- O vacancy with added NH near the interface of SiO2 on Si(001) (model 2), within non-crystalline SiO₂, 1.4 Å from interface no. 1: r2SCAN (remark: one site in one model; shallow levels aren't counted) equilibrium charge state for any Fermi level position in the Si gap 0.00 e
- gallium nitride, defect pair of Mg replacing Ga and B replacing Ga, charge 0, spin 1/2, about C1 symmetry, nucleus: B with 3 N at 1.48 to 1.55 Å, part of the defect, 2.79 Å from the atom with the most spin: r2SCAN on HSE06 geometries (remark: in a test radical the isotropic part was over 25% off the all-electron value) isotropic ¹¹B hyperfine coupling constant -0.95 MHz, ¹¹B anisotropic hyperfine constant b (A∥ = a + 2b) 0.48 MHz
- niobium disilicide in No. 180, added Sn atom, occupying a Si site after displacing its Si atom: r2SCAN μ(Sn) 0 Bohr magnetons, relaxation volume ΔV_rel 26.5 Å3, d_min(Sn-Si) 2.68 Å, d_min(Sn-Nb) 2.71 Å
- dinickel silicide in No. 62, vacancy-mediated migration of Mn, Ni-substitutional, in a pair with V_Ni, axes chosen so that c > a > b, rich limits at Δμi = 0 or zero vacancy formation energy, whichever is reached first, without other compounds: r2SCAN (remark: this method missed its lab check; diffusion in real samples may be far faster) Q with thermal equilibrium vacancies (Ni-rich limit) 2.49 eV, Q with thermal equilibrium vacancies (Si-rich limit) 1.70 eV